First-principles data

HSE gives Ca2Ru3O8 in C2/m (remark: doubtful: the cell isn't fully relaxed) a magnetic moment of 0.31 μB/atom.
GGA-PBEsol predicts that FeCo2Pt4Ni in P2/m has a magnetic moment of 1.08 μB/atom.